Simulation summary

r2SCAN-D4/SMD//B3LYP-D4 predicts that the reaction of the HF2⁻ anion with GeCl2(OH)–OGeH3 (model compound for GeO2) that cleaves the Ge–O linkage in water (associative pathway, 3 additional explicit waters, etchant concentration 1 mol/L) (remark: this method missed its lab check) has a Gibbs free energy barrier at 25 °C (largest rise from the reactants or any preceding minimum) of 30.7 kJ mol⁻¹ and a log10 k (Eyring, per bond, k in s⁻¹, 25 °C, 1 M etchant) of 7.4.
PBE0-D3(BJ)/SMD//B3LYP-D4 predicts that the aqueous cleavage of the Ga-P bond of Ga(OH)2(H2O)-PH2 (a cluster model of GaP) by OH⁻ (6 further explicit waters, etchant at 1 mol/L, hydrolysis) (remark: this method missed its lab check; the metal has fewer neighbors than in many solids, so may react far more easily than its film; the metal may hold too few waters; ωB97M-V's barriers on metals are below measured ones) has a Gibbs free energy barrier at 25 °C (largest rise from the reactants or any preceding minimum) of 84.6 kJ mol⁻¹ and a log10 k (Eyring, per bond, k in s⁻¹, 25 °C, 1 M etchant) of -2.0.
ωB97M-V/SMD//B3LYP-D4 gives the aqueous cleavage of the Zr-O bond of Zr(OH)2F-OZr(OH)3 (a cluster model of ZrO2) by H2O2 (keeping its O-O bond) (3 further explicit waters, etchant at 1 mol/L, an alternative to the lowest path found, a path on which the metal first binds the new group) (remark: this method missed its lab check; rough, as a constrained structure stands in for a saddle; the metal has fewer neighbors than in many solids, so may react far more easily than its film; the metal may hold too few waters; ωB97M-V's barriers on metals are below measured ones; forms with a further bridge, which can be much lower, were left out) a Gibbs free energy barrier at 25 °C (largest rise from the reactants or any preceding minimum) of 102.3 kJ mol⁻¹.
ωB97M-V/SMD//B3LYP-D4 gives the aqueous oxidation of the Si-Si bond of SiF-Si across the dimer of a nine-atom cage cut from Si(100) and capped with H (a cluster model of silicon) by HO2⁻ (extra explicit H2O: 3, etchant: 1 mol/L, reaction type: multistep oxidation) (remark: this method missed its lab check) an activation free energy at 25 °C (largest rise from the reactants or any earlier minimum, on or off the pathway) of 53.0 kJ mol⁻¹, a log10 k (Eyring, per bond, k in s⁻¹, 25 °C, 1 M etchant) of 3.5 and a log_10 of the per-bond second-order Eyring rate constant (M⁻¹ s⁻¹) at 25 °C in the dilute limit of 6.3.
PBE0-D3(BJ)/SMD//B3LYP-D4 predicts that the aqueous cleavage of the Y-O bond of Y(OH)2(H2O)-OY(OH)2(H2O) (a cluster model of Y2O3) by HCl (3 further explicit waters, etchant at 1 mol/L, its parts already together, a path on which the metal first binds the new group) (remark: this method missed its lab check; the metal has fewer neighbors than in many solids, so may react far more easily than its film; the metal may hold too few waters; ωB97M-V's barriers on metals are below measured ones; forms with a further bridge, which can be much lower, were left out) has a Gibbs free energy barrier at 25 °C (largest rise from the reactants or any preceding minimum) of 47.6 kJ mol⁻¹ and a log10(k_Eyring/s⁻¹) per bond at 25 °C with 1 mol/L pre-associated etchant of 4.5.
r2SCAN-D4/SMD//B3LYP-D4 gives the aqueous cleavage of the Si-O bond of Si(OH)2-O in the ring Si(OH)2O(Si(OH)2O) (a cluster model of strained SiO2) by acid hydrolysis with H3O⁺ (3 added explicit waters, c(etchant) = 1 mol/L, associative path instead of the lowest path located) (remark: this method missed its lab check; probably too high, as the hydronium must stay beside the bond) a Gibbs free energy barrier at 25 °C (largest rise from the reactants or any preceding minimum) of 51.4 kJ mol⁻¹.
PBE0-D3(BJ)/SMD//B3LYP-D4 predicts that the aqueous cleavage of the Si-Br bond of Si(SiH3)3-Br (a cluster model of silicon after a halogen's etch) by water (helped by NH4⁺) (associative pathway, 3 additional explicit waters, etchant concentration 1 mol/L) (remark: this method missed its lab check) has a Gibbs free energy barrier at 25 °C (largest rise from the reactants or any preceding minimum) of 39.0 kJ mol⁻¹ and a log10 k (Eyring, per bond, k in s⁻¹, 25 °C, 1 M etchant) of 6.0.
ωB97M-V/C-PCM//B3LYP-D4 predicts that the aqueous cleavage of the Si-Ge bond of Si(GeH3)2(OH)-GeH3 (a cluster model of SiGe) by F⁻ (3 further explicit waters, etchant at 1 mol/L, associative path) (remark: this method missed its lab check; ωB97M-V's barriers for Ge and SiGe are far above those from measured etch rates) has a Gibbs free energy barrier at 25 °C (largest rise from the reactants or any preceding minimum) of 35.1 kJ mol⁻¹ and a log10 k (Eyring, per bond, k in s⁻¹, 25 °C, 1 M etchant) of 6.7.
r2SCAN-D4/SMD//B3LYP-D4 gives the aqueous cleavage of the Si-Si bond of SiH2(OH)-SiH3 (a cluster model of silicon) by HF2⁻ (3 further explicit waters, etchant at 1 mol/L, associative path) (remark: this method missed its lab check) a Gibbs free energy barrier at 25 °C (largest rise from the reactants or any preceding minimum) of 56.0 kJ mol⁻¹ and a log10 k (Eyring, per bond, k in s⁻¹, 25 °C, 1 M etchant) of 3.0.
ωB97M-V/C-PCM//B3LYP-D4 gives water-induced Si-C bond scission in the Si(OH)3-CH2SiH3 cluster model of SiC or SiCO in aqueous solution (2 further explicit waters, in pure water, a second alternative to the lowest path found, dissociative path) (remark: this method missed its lab check) a Gibbs free energy barrier at 25 °C (largest rise from the reactants or any preceding minimum) of 218.9 kJ mol⁻¹.
PBE0-D3(BJ)/SMD//B3LYP-D4 gives the aqueous cleavage of the B-O bond of B(OH)2-OSi(OH)3 (a cluster model of borosilicate glass) by H3PO4 (3 further explicit waters, etchant at 1 mol/L, associative path) (remark: this method missed its lab check) a Gibbs free energy barrier at 25 °C (largest rise from the reactants or any preceding minimum) of 45.8 kJ mol⁻¹ and a log10 k (Eyring, per bond, k in s⁻¹, 25 °C, 1 M etchant) of 4.8.
r2SCAN-D4/SMD//B3LYP-D4 gives the wet-etch step in which aqueous Cl⁻ breaks the Ga-O bond of the Ga2O3 cluster model Ga(OH)2(H2O)-OGa(OH)2(H2O) (3 additional explicit H₂O, etchant at 1 mol L⁻¹, path starting with binding of the new group at the metal center) (remark: this method missed its lab check; the metal has fewer neighbors than in many solids, so may react far more easily than its film; the metal may hold too few waters; ωB97M-V's barriers on metals are below measured ones; forms with a further bridge, which can be much lower, were left out) a Gibbs free energy barrier at 25 °C (largest rise from the reactants or any preceding minimum) of 23.4 kJ mol⁻¹ and a log10 k (Eyring, per bond, k in s⁻¹, 25 °C, 1 M etchant) of 8.7.
ωB97M-V/SMD//B3LYP-D4 predicts that the oxidative attack of aqueous HO2⁻ on the Si–Ge bond of the Si(GeH3)(OH)2–GeH3 cluster model of SiGe (extra explicit H2O: 3, etchant: 1 mol/L, reaction type: multistep oxidation) (remark: this method missed its lab check; ωB97M-V's barriers for Ge and SiGe are far above those from measured etch rates) has a Gibbs free energy barrier at 25 °C (largest rise from the reactants or any preceding minimum) of 34.1 kJ mol⁻¹, a log10 k (Eyring, per bond, k in s⁻¹, 25 °C, 1 M etchant) of 6.8 and a log_10 of the per-bond second-order Eyring rate constant (M⁻¹ s⁻¹) at 25 °C in the dilute limit of 9.9.
DLPNO-CCSD(T)/CBS//B3LYP-D4 plus ωB97M-V/SMD solvation predicts that Si–F bond scission via acid hydrolysis with H3O⁺(aq) in the post-halogen-etch silicon model cluster SiH(SiH3)2–F (plus 3 explicit H2O, etchant conc. 1 M, proceeding directly with no adduct on a path other than the lowest found) (remark: this method missed its lab check; rough, as a constrained structure stands in for a saddle; probably too high, as the hydronium must stay beside the bond) has a Gibbs free energy barrier at 25 °C (largest rise from the reactants or any preceding minimum) of 102.3 kJ mol⁻¹.
ωB97M-V/C-PCM//B3LYP-D4 predicts that the reaction of the OH⁻ anion with In(OH)2(H2O)–AsH2 (model compound for InAs) that cleaves the In–As linkage in water (hydrolysis reaction, 3 additional explicit waters, etchant concentration 1 mol/L) (remark: this method missed its lab check; the metal has fewer neighbors than in many solids, so may react far more easily than its film; the metal may hold too few waters; ωB97M-V's barriers on metals are below measured ones) has a Gibbs free energy barrier at 25 °C (largest rise from the reactants or any preceding minimum) of 110.3 kJ mol⁻¹ and a log10 k (Eyring, per bond, k in s⁻¹, 25 °C, 1 M etchant) of -6.5.
r2SCAN-D4/SMD//B3LYP-D4 gives the aqueous cleavage of the Ge-Ge bond of GeH(GeH3)(OH)-GeH3 (a cluster model of germanium) by OH⁻ (3 further explicit waters, etchant at 1 mol/L, associative path) (remark: this method missed its lab check; ωB97M-V's barriers for Ge and SiGe are far above those from measured etch rates) a Gibbs free energy barrier at 25 °C (largest rise from the reactants or any preceding minimum) of 67.8 kJ mol⁻¹ and a log10 k (Eyring, per bond, k in s⁻¹, 25 °C, 1 M etchant) of 0.9.
r2SCAN-D4/SMD//B3LYP-D4 gives the wet-chemical oxidation of the silicon–germanium bond in Si(OH)3–GeH3 (SiGe cluster model) by aqueous peracetic acid (explicit solvation by 3 further H2O, 1 mol/L etchant, a pathway other than the lowest identified, oxidation proceeding in one step) (remark: this method missed its lab check; ωB97M-V's barriers for Ge and SiGe are far above those from measured etch rates) a Gibbs free energy barrier at 25 °C (largest rise from the reactants or any preceding minimum) of 54.7 kJ mol⁻¹.
ωB97M-V/SMD//B3LYP-D4 predicts that the aqueous cleavage of the Si-N bond of Si(NHSiH3)3-NH2 (a cluster model of silicon nitride) by H2O2 (keeping its O-O bond) (3 further explicit waters, etchant at 1 mol/L, associative path) (remark: this method missed its lab check; ωB97M-V's Si-N barriers are far below those from measured etch rates) has a Gibbs free energy barrier at 25 °C (largest rise from the reactants or any preceding minimum) of 54.1 kJ mol⁻¹, a log10 k (Eyring, per bond, k in s⁻¹, 25 °C, 1 M etchant) of 3.3 and a log_10 of the per-bond second-order Eyring rate constant (M⁻¹ s⁻¹) at 25 °C in the dilute limit of 3.3.
ωB97M-V/C-PCM//B3LYP-D4 gives the aqueous cleavage of the Sc-O bond of Sc(OH)F(H2O)-OSc(OH)2(H2O) (a cluster model of Sc2O3) by H3PO4 (3 further explicit waters, etchant at 1 mol/L, a path on which the metal first binds the new group) (remark: this method missed its lab check; rough, as its top isn't a saddle; the metal has fewer neighbors than in many solids, so may react far more easily than its film; the metal may hold too few waters; ωB97M-V's barriers on metals are below measured ones; forms with a further bridge, which can be much lower, were left out) a Gibbs free energy barrier at 25 °C (largest rise from the reactants or any preceding minimum) of 48.0 kJ mol⁻¹ and a log10 k (Eyring, per bond, k in s⁻¹, 25 °C, 1 M etchant) of 4.4.
r2SCAN-D4/SMD//B3LYP-D4 predicts that the aqueous cleavage of the Ga-N bond of Ga(OH)2(H2O)-NH2 (a cluster model of GaN) by H3PO4 (3 further explicit waters, etchant at 1 mol/L, a path on which the metal first binds the new group) (remark: this method missed its lab check; the metal has fewer neighbors than in many solids, so may react far more easily than its film; the metal may hold too few waters; ωB97M-V's barriers on metals are below measured ones) has a Gibbs free energy barrier at 25 °C (largest rise from the reactants or any preceding minimum) of 51.8 kJ mol⁻¹ and a log10 k (Eyring, per bond, k in s⁻¹, 25 °C, 1 M etchant) of 3.7.
PBE0-D3(BJ)/SMD//B3LYP-D4 predicts that the aqueous cleavage of the Si-N bond of Si(NH2)2-NH in the ring Si(NH2)2NH(SiH2NH)2 (a cluster model of silicon nitride) by water (associative reaction in pure water with 3 more waters included explicitly) (remark: this method missed its lab check; ωB97M-V's Si-N barriers are far below those from measured etch rates) has a Gibbs free energy barrier at 25 °C (largest rise from the reactants or any preceding minimum) of 73.3 kJ mol⁻¹ and a lg(k/s⁻¹) per bond from Eyring theory in pure H2O at 25 °C of -0.1.
ωB97M-V/SMD//B3LYP-D4 predicts that the aqueous In(OH)2(H2O)-AsH2 + HF reaction (In–As cleavage, InAs cluster model) (3 additional explicit water molecules, 1 M etchant, alternative to the lowest pathway found, incoming group binds to the metal first) (remark: this method missed its lab check; the metal has fewer neighbors than in many solids, so may react far more easily than its film; the metal may hold too few waters; ωB97M-V's barriers on metals are below measured ones) has a Gibbs free energy barrier at 25 °C (largest rise from the reactants or any preceding minimum) of 101.8 kJ mol⁻¹.
ωB97M-V/C-PCM//B3LYP-D4 predicts that Ge-H cleavage in GeH(GeH3)2-H by F⁻ (Ge cluster model, aqueous) (microsolvated by 3 additional H2O, c(etchant) = 1 mol/L, direct path without an adduct) (remark: this method missed its lab check; ωB97M-V's barriers for Ge and SiGe are far above those from measured etch rates) has a Gibbs free energy barrier at 25 °C (largest rise from the reactants or any preceding minimum) of 174.4 kJ mol⁻¹ and a log10 k (Eyring, per bond, k in s⁻¹, 25 °C, 1 M etchant) of -17.8.
LC-ωPBE-D3(BJ)/SMD//B3LYP-D4 predicts that Si-N bond breaking by H2O (aqueous, Si3N4 cluster model Si(OH)3-NHSi(OH)3) (alternative associative route rather than the lowest found, in neat water with 3 additional explicit waters) (remark: this method missed its lab check; ωB97M-V's Si-N barriers are far below those from measured etch rates) has a Gibbs free energy barrier at 25 °C (largest rise from the reactants or any preceding minimum) of 71.5 kJ mol⁻¹.